Calculated properties

Crystal  Symmetry  Case  Method  Result
triclinic Ba6Ca2La6AgW6O36  P-1  element: O  r2SCAN+U+rVV10  energy of a vacancy of O in a face 3.35 eV
half-Heusler TiPtSn  F-43m  -  r2SCAN  density 10.14 g/cm³; energy above competing phases -259 meV/atom; cohesive energy 5.48 eV/atom
monoclinic CuZnGa2Si3BN8  Pc  -  r2SCAN  electronic permittivity by r2SCAN 5.19
hexagonal Hf9Re4B  P63/mmc  -  r2SCAN  shear modulus 79 GPa; Young's modulus 207 GPa